Computed values

1. gaseous c-C4H3F5, name: 1,1,2,2,3-pentafluorocyclobutane: ωB97X-D3(BJ) vibrational zero-point energy 1.970 eV
2. gaseous Ru(O2CH)2, name: bis(formato)ruthenium: ωB97X-D3(BJ) vibrational zero-point energy 1.327 eV
3. gaseous dmae, name: 2-dimethylaminoethoxyl radical: ωB97X-D3(BJ) vibrational zero-point energy 3.845 eV
4. gaseous Ti(MeCp)F3⁻, doublet, anion of: trifluoro(methylcyclopentadienyl)titanium: ωB97X-D3(BJ) vibrational zero-point energy 3.195 eV
5. gaseous ZnMe(OMe), name: methoxo(methyl)zinc: ωB97X-D3(BJ) vibrational zero-point energy 2.098 eV
6. gaseous InMe3(thf)⁻, doublet, in loosely held pieces, anion of: trimethyl(tetrahydrofuran)indium: ωB97X-D3(BJ) (remark: the ion is at best metastable) vibrational zero-point energy 6.072 eV
7. gaseous Si(CH2tBu)Cl3⁻, doublet, anion of: trichloro(neopentyl)silane: ωB97X-D3(BJ) vibrational zero-point energy 4.219 eV
8. gaseous GaH2(NMe2)⁺, doublet, cation of: (dimethylamido)dihydridogallium: ωB97X-D3(BJ) vibrational zero-point energy 2.576 eV
9. gaseous Ni(CO)(PH3), name: carbonyl(phosphine)nickel: ωB97X-D3(BJ) vibrational zero-point energy 0.950 eV, lowest harmonic vibrational wavenumber 25 cm^-1, maximum harmonic vibrational wavenumber 2495 cm^-1
10. gaseous FeH2(CO)2⁺, quartet, rearranged, cation of: dicarbonyldihydridoiron: ωB97X-D3(BJ) vibrational zero-point energy 1.011 eV, lowest harmonic vibrational wavenumber 55 cm^-1, maximum harmonic vibrational wavenumber 3159 cm^-1
11. gaseous VCl3I⁻, triplet, anion of: trichloroiodovanadium: ωB97X-D3(BJ) vibrational zero-point energy 0.120 eV, lowest harmonic vibrational wavenumber 72 cm^-1, maximum harmonic vibrational wavenumber 424 cm^-1
12. gaseous GeH2(OH2)⁺, doublet, cation of: aquadihydridogermanium: ωB97X-D3(BJ) vibrational zero-point energy 1.070 eV, lowest harmonic vibrational wavenumber 172 cm^-1, maximum harmonic vibrational wavenumber 3837 cm^-1
13. gaseous Ru(allyl)(CO)3⁻, singlet, anion of: (allyl)tricarbonylruthenium: ωB97X-D3(BJ) vibrational zero-point energy 2.590 eV
14. gaseous SnMe(NH2)3⁺, doublet, cation of: triamido(methyl)tin: ωB97X-D3(BJ) vibrational zero-point energy 3.037 eV
15. gaseous Ru(Me-amd)(CO)⁻, triplet, anion of: carbonyl(N,N'-dimethylacetamidinato)ruthenium: ωB97X-D3(BJ) vibrational zero-point energy 3.754 eV
16. gaseous NH2I⁺, doublet, cation of: iodoamine: ωB97X-D3(BJ) vibrational zero-point energy 0.675 eV
17. gaseous SbOCl3⁻, doublet, anion of: trichlorooxoantimony: ωB97X-D3(BJ) vibrational zero-point energy 0.141 eV, lowest harmonic vibrational wavenumber 59 cm^-1, maximum harmonic vibrational wavenumber 834 cm^-1
18. gaseous GeHFCl, name: chlorofluorogermyl radical: ωB97X-D3(BJ) vibrational zero-point energy 0.289 eV
19. gaseous MnBr(CO)4⁻, doublet, anion of: bromotetracarbonylmanganese: ωB97X-D3(BJ) vibrational zero-point energy 0.937 eV
20. gaseous BCl2(NH3)⁺, singlet, cation of: amminedichloroboron: ωB97X-D3(BJ) vibrational zero-point energy 1.285 eV, lowest harmonic vibrational wavenumber 9 cm^-1, maximum harmonic vibrational wavenumber 3507 cm^-1
21. gaseous PI2, name: phosphorus diiodide: ωB97X-D3(BJ) vibrational zero-point energy 0.053 eV
22. gaseous GeMe3(iPr)⁺, doublet, cation of: isopropyltrimethylgermane: ωB97X-D3(BJ) vibrational zero-point energy 5.511 eV
23. gaseous SeMe(NHMe), name: methyl(methylamido)selenium: ωB97X-D3(BJ) vibrational zero-point energy 2.520 eV
24. gaseous Zr(NH2)3(NMe2)⁻, doublet, anion of: triamido(dimethylamido)zirconium: ωB97X-D3(BJ) (remark: more diffuse functions might bind the anion more; the ion is at best metastable) vibrational zero-point energy 4.132 eV
25. gaseous AlH⁻, doublet, anion of: aluminium monohydride: ωB97X-D3(BJ) (remark: more diffuse functions might bind the anion more) vibrational zero-point energy 0.092 eV, harmonic vibrational frequency 1488 cm^-1
26. gaseous RhOBr⁺, quartet, cation of: bromooxorhodium: ωB97X-D3(BJ) (remark: a ground state's spin is unsure) vibrational zero-point energy 0.089 eV
27. gaseous Pd(CO)3, name: tricarbonylpalladium: ωB97X-D3(BJ) vibrational zero-point energy 0.596 eV, lowest harmonic vibrational wavenumber 46 cm^-1, maximum harmonic vibrational wavenumber 2219 cm^-1
28. gaseous Ta(NMe2)2, name: bis(dimethylamido)tantalum: ωB97X-D3(BJ) vibrational zero-point energy 4.461 eV
29. gaseous InH(OH2)⁻, doublet, in loosely held pieces, anion of: aquahydridoindium: ωB97X-D3(BJ) vibrational zero-point energy 0.738 eV, lowest harmonic vibrational wavenumber 71 cm^-1, maximum harmonic vibrational wavenumber 3826 cm^-1
30. gaseous InMe2(NC4H8), name: dimethyl(pyrrolidino)indium: ωB97X-D3(BJ) vibrational zero-point energy 5.188 eV
31. gaseous SbFBr⁺, singlet, cation of: bromofluoroantimony: ωB97X-D3(BJ) vibrational zero-point energy 0.076 eV
32. gaseous SnEt3Cl⁺, doublet, cation of: chlorotriethyltin: ωB97X-D3(BJ) vibrational zero-point energy 5.324 eV